Calculated properties

We ran r2SCAN meta-GGA on Pd2CoNiGe2 (P-4m2) and found that its density ρ is 9.785 g/cc, its nearest-neighbor distance averaged over all atoms is 2.381 Å, its average distance from Ni to its 8 nearest neighbors is 2.440 Å and its average distance from Co to its 8 nearest neighbors is 2.440 Å.
When Sb3AsAg4Se8 (R-3m) is calculated with PET-OMat-S (machine-learned potential), the enthalpy of formation is -0.15 eV per atom.
We ran DFT-LDA on NiCuAg5Zn (Pmmm) and found that its DOS within ~0.4 eV of E_F is 0.408 states/eV per atom.
When MgZrNi2Bi2 (I-42d) is calculated with r2SCAN+rVV10, the enthalpy of formation is -0.42 eV per atom.
When a neutral missing Sb atom (site 4 of 4) in Al6NAsSb4 (C2) (36-atom cell, μ_i = μ_i(pure element)) is calculated with HSE06 hybrid DFT (remark: doubtful: it includes the strain energy of another functional's geometry), the formation energy is 2.62 eV.
We ran r2SCAN meta-GGA on Mo substituting for Mg in Mg2C3 (Pnnm) (1 in 16) and found that its a is 5.212 Å, its b is 6.452 Å, its lattice parameter c is 3.705 Å, its mean dopant-site bond length (CN = 5) is 2.156 Å and its relative change in mean atomic volume is -0.544 %.
When a (001) slab of In2Se (indium(I) selenide) (C2/m) (thickness t = 12.2 Å) is calculated with GGA-PBEsol, the CBM depth below vacuum is 3.81 eV.
We ran HSE03 on a (010) slab of SnZnO2 (Pm) (thickness t = 15.3 Å) and found that its calculated lowest direct band-gap energy E_dir is 1.967 eV.
When Fe3Ru5Co2Ni4 (Amm2) is calculated with PET-OMat-S (machine-learned potential), the enthalpy of formation is 0.12 eV per atom.
We ran r2SCAN meta-GGA on a (11-20) slab of ZrAgAl (P6_3/mmc) (thickness t = 9.1 Å) and found that its surface formation energy is 1.63 J/m^2.
When a (001) slab of CaMgS2 (Cmcm) (thickness t = 10.9 Å) is calculated with r2SCAN meta-GGA, the CBM depth below vacuum is 1.66 eV.
We ran DFT-LDA on the (110) surface of MgAgCuIn (F-43m) (9.2 Å film) (remark: doubtful) and found that its DOS within ~0.2 eV of E_F is 0.284 states/eV per atom.
We ran HSE12s on a (010) slab of ordered Cd0.25Zn0.75S0.75Te0.25 (Cm) (thickness t = 5.9 Å) and found that its ionisation energy is 6.34 eV.
We ran r2SCAN meta-GGA on the (001) surface of InGaTe3 (P21/c) (16.6 Å film) and found that its CBM depth below vacuum is 4.31 eV.
We ran GGA-PBEsol on a neutral missing Sc atom (site 2 of 2) in ordered ScIn0.5Ga0.5O3 (R3) (40-atom cell, μ_i = μ_i(pure element)) and found that its formation energy is 13.63 eV.
We ran r2SCAN+D3(BJ) on a freestanding sheet of ordered In0.25Ga0.75Se0.875S0.125 (Cm) (1 layer thick) and found that its ionisation energy is 6.01 eV.
When the (100) surface of Ni3Fe (P4/nmm) (7.3 Å film) is calculated with HSE06 hybrid DFT, the electron work function is 4.09 eV.
We ran r2SCAN-L on TiWMo2Si8 (P4/mmm) and found that its DOS within ~0.4 eV of E_F is 0.228 states/eV per atom.
We ran r2SCAN+D3(BJ) on a neutral Sn-on-Sb antisite defect in La4SnSb2 (I-42d) (28-atom supercell) and found that its DOS within ~0.4 eV of E_F is 0.825 states/eV per atom.
When a (100) slab of PuOCl (plutonium oxychloride) (P4/nmm) (thickness t = 3.9 Å) is calculated with r2SCAN meta-GGA, the ionisation energy is 3.87 eV.
When a neutral missing Sn atom (site 3 of 5) in ordered Sn0.3125Ge0.3125Si0.375 (P1) (32-atom cell, μ_i = μ_i(pure element)) is calculated with r2SCAN meta-GGA (remark: doubtful), the formation energy is 1.71 eV.
When a (110) slab of AgCu2 (I4/mmm) (thickness t = 7.7 Å) is calculated with GGA-PBEsol, the surface formation energy is 1.45 J/m^2.
We ran vdW-DF3-opt1 on a (110) slab of MgRhNiIn (F-43m) (thickness t = 6.6 Å) and found that its calculated band-gap energy is 0.00 eV.
When GaAl2In3P3Sb3 (Pmm2) is calculated with PET-MAD-S 1.6 (machine-learned potential), the enthalpy of formation is -0.33 eV per atom.